Calculated properties

Within PBE+D3, the (11-20) surface of Al2PAs in R3m (9.9 Å film) is found to have an ionization potential of 5.43 eV.

Within PBE, Zr2CN in P4/mmm is found to have a density of states within about 0.4 eV of the Fermi level of 0.248 states/eV per atom.

A Cd atom occupying an In lattice site (site 1 of 2) in InGa2N3 in Cm (1 of 4 replaced) was studied in r²SCAN (remark: doubtful: it includes the strain energy of another functional's geometry), where its substitution energy equals 2.28 eV.

Within LDA, a two-dimensional structure of P2Se3 in P2_1/c (number of layers: 2) is found to have an ionization potential of 5.22 eV.

Within mBJ, a Sc atom occupying a Zr lattice site in HfZrO4 in Pmn2_1 (1 of 4 replaced) is found to have a net spin moment of the cell of 1 μB and a largest spin moment on one atom of 0.216 μB.

A two-dimensional structure of AlPN2 was studied in PBE, where its lattice constant a equals 2.913 Å, its lattice constant b equals 5.195 Å and its height between the outermost atoms equals 3.595 Å.

Within PBEsol, a Ge atom occupying a Si lattice site (site 6 of 7) in SnSi5 in Fmm2 (1 of 30 replaced) is found to have a lattice constant a of 3.963 Å, a lattice constant b of 9.558 Å, a lattice constant c of 29.77 Å, a mean distance from the doped site to its 4 nearest neighbours of 2.425 Å and a change in volume per atom of 0.354 %.

A neutral N-site vacancy (site 3 of 3) in Hf2Zr3N5 in C2/m (30-atom supercell, referenced to the pure elements) was studied in PET-OMAD-S (machine-learned potential), where its formation energy equals 3.25 eV.